r²SCAN run on fluorite-type PtSn2 in Fm-3m finished: mean energy for a set of vacant lattice sites = 0.46 eV
PBEsol run on Sc5Cu2Sb in I4/mcm finished: mean energy for a set of vacant lattice sites = 1.62 eV